Simulation summary

Formula  Space group  Theory  Remark  Bulk/shear modulus ratio  Longitudinal speed of sound [km/s]  Transverse elastic wave velocity vt [km/s]  Mean acoustic wave velocity [km/s]  T_Debye [K]  Minimum lattice thermal conductivity κ_min [W/(m·K)]
orthorhombic cobalt nickel germanide CoNiGe  Pnma  r2SCAN  metallic, and in good metals electrons carry most of the heat  2.49  5.52  2.82  3.16  417  1.2
orthorhombic barium palladium arsenide Ba₃Pd₂As₃  Cmcm  r2SCAN+rVV10  metallic, and in good metals electrons carry most of the heat  1.95  3.77  2.08  2.32  230  0.49
cubic intermetallic Eu₄Bi₃  I4̄3d  r2SCAN+rVV10  metallic, and in good metals electrons carry most of the heat  1.60  2.91  1.70  1.89  174  0.34
tetragonal scandium nickel gallium nitride ScNiGaN  P4/nmm  r2SCAN  metallic, and in good metals electrons carry most of the heat  2.50  6.20  3.17  3.55  450  1.3
LiOH  P4/nmm  r2SCAN+rVV10  -  2.09  5.18  2.80  3.13  456  1.4
monoclinic intermetallic Y₂Co₂Zn₃  C2/m  r2SCAN  metallic, and in good metals electrons carry most of the heat  2.24  4.61  2.44  2.73  313  0.78
orthorhombic Mg₄Te₃S  Pmm2  r2SCAN+rVV10  -  2.89  4.21  2.05  2.30  220  0.48
rhombohedral intermetallic Co₄ZnGa₃  R3̄m  r2SCAN  metallic, and in good metals electrons carry most of the heat  1.70  5.64  3.24  3.60  473  1.3
monoclinic iron ruthenium antimonide FeRuSb₄  P2/m  r2SCAN  metallic, and in good metals electrons carry most of the heat  1.21  4.79  3.01  3.31  357  0.79
trigonal intermetallic CaLaZn₂Ga₂  P3̄m1  r2SCAN  metallic, and in good metals electrons carry most of the heat  1.25  4.54  2.83  3.11  330  0.72
rhombohedral nickel rhodium silicide NiRh₄Si₂  R3̄m  r2SCAN  metallic, and in good metals electrons carry most of the heat  2.37  6.19  3.21  3.60  452  1.2
monoclinic intermetallic Ca₂Pt₂Zn₃Ga  Cm  r2SCAN  metallic, and in good metals electrons carry most of the heat  2.22  3.29  1.75  1.95  217  0.53